KBaMo6Se6 (space group P-6), on the lattice of KBaMo6Te6 / optB88-vdW / density of states within about 0.4 eV of the Fermi level 0.369 states/eV per atom